Simulation summary

crystal, space group, theory, result
HfMoNi2Si8 (hafnium molybdenum nickel silicide), P2/m, DFT-PBEsol, D(E) averaged from about 0.4 eV below to about 0.4 eV above E_F 0.391 states/eV per atom; VRH shear modulus G 74.40 GPa; VRH Young's modulus 192.2 GPa; highest zone-center phonon frequency of the computed cell 448.5 cm⁻¹
orthorhombic PtSi, -, DFT-PBEsol, D(E) averaged from about 0.4 eV below to about 0.4 eV above E_F 0.259 states/eV per atom